Task: estimate the HISS result for a regular C-C bond with added O near the interface of SiO2 on the polar faces of 4H-SiC (model 4) (1.1 Å into the 4H-SiC from interface 1, the Si face, (0001), of 4H-SiC against SiO2) (remark: one site in one model; the passivant doesn't stay bonded at the defect; the defect moves or rebonds away from this site; includes a wider rearrangement of the stack; the same calculation in HSE06 missed its lab check).
Answer: transition level above valence band of 4H-SiC (+2/0) 1.19 eV